DFT (r2SCAN) gives Ca<sub>2</sub>Pd<sub>3</sub>Pt (space group R-3m) a plasma frequency of 4.00 eV, a rms Fermi velocity of 4.43 ×10⁵ m/s, a resistivity times mean free path of 14.6 ×10⁻¹⁶ Ω m², a lowest plasma frequency of 3.67 eV, a highest plasma frequency of 4.60 eV and a resistivity times mean free path along best axis of 11.3 ×10⁻¹⁶ Ω m².
DFT (r2SCAN) predicts that Ta5V5Si6 (space group Amm2) has a plasma frequency of 1.88 eV, a rms Fermi velocity of 1.92 ×10⁵ m/s, a resistivity times mean free path of 29.2 ×10⁻¹⁶ Ω m², a lowest plasma frequency of 1.50 eV, a highest plasma frequency of 2.44 eV and a resistivity times mean free path along best axis of 17.9 ×10⁻¹⁶ Ω m².